Computed values

Compound  Space group  Case  Method  Volume [A^3/atom]
TiZrBa2O6  P4/mmm  -  rigid-ion Morse (force field)  13.9
Pb2SnTiO6  Pmm2  -  r2SCAN meta-GGA  13.2
AlMg  Fd-3m  -  GGA-PBEsol  19.0
Pt3Se4S2  R3  -2% biaxial strain in the (0001) plane  PBE+D3(BJ)  18.8